At the PET-OMAD-S (machine-learned potential) level, BaCaZn (I4mm) shows a ΔH_f of -0.10 eV atom⁻¹.
According to PBEsol, chalcopyrite AgAlSe2 (I-42d, no. 122) (under an applied pressure of 1 GPa) (remark: doubtful) has a ⟨ε_∞⟩ of 7.378 and a mean long-wavelength refractive index of 2.716. When AgAlSe2 (chalcopyrite, I-42d) at ambient pressure is measured, the refractive index is 2.47.